DFT results

When a shorted metal-insulator-metal capacitor with RhAl(110) electrodes and a wurtzite AlN(0001) dielectric (8-cation-plane slab, RhAl in the CsCl structure epitaxially strained to the slab, atomically abrupt contacts, no domain walls) is calculated with r2SCAN+rVV10 (remark: the same calculation in HSE06 missed its lab check; the electrode is strained by up to 6.4%; sensitive to the k-mesh), the n-type Schottky barrier with polarisation pointing away from the interface is 3.12 eV, the electron barrier height for polarization directed toward the interface is 2.97 eV, the depth of the valence-band maximum below the electrode Fermi level (P away from the interface) is 1.80 eV and the hole barrier height for polarization directed toward the interface is 1.95 eV.